Calculated properties

cubic TiMnRhGe(110) slab [F-43m], 12.6 Å thick / PET-OMat-S (machine-learned potential) / surface energy per unit area: 1.80 J/m²
tetragonal Sr6Sb3O2(101) slab [I4/mmm], 14.6 Å thick / HISS (remark: doubtful: it includes the strain energy of another functional's geometry) / surface energy per unit area: 0.54 J/m²
CeCu2Si2 [I4/mmm], (100) surface, 6.0 Å film / MACE-MPA-0 (machine-learned potential) / surface energy per unit area: 1.45 J/m²
orthorhombic LaCoGe2(001) slab [Cmcm], 8.4 Å thick / LDA (remark: doubtful: it includes the strain energy of another functional's geometry) / surface energy per unit area: 1.42 J/m²
hexagonal Mn5Co(10-10) slab [P-62m], 7.4 Å thick / PET-OMat-S (machine-learned potential) / surface energy per unit area: 2.69 J/m²
tetragonal WCo2Al(110) slab [P4/mmm], 9.6 Å thick / SOGGA (remark: doubtful: it includes the strain energy of another functional's geometry) / surface energy per unit area: 3.20 J/m²
monoclinic Mg3PdZn(110) slab [C2/m], 8.7 Å thick / HSEsol (remark: doubtful: it includes the strain energy of another functional's geometry) / surface energy per unit area: 0.95 J/m²
In2ZrTe3 [C2/m], (010) surface, 19.2 Å film / vdW-DF-cx (remark: doubtful: it includes the strain energy of another functional's geometry) / surface energy per unit area: 0.66 J/m²